First-principles data

DFT (r2SCAN) run on AuAl (space group #141) finished: magnetization M = 0.00 Bohr magnetons per atom
DFT (r2SCAN) run on NbPt3Si (space group #123) finished: atomic volume = 15.7 Å3/atom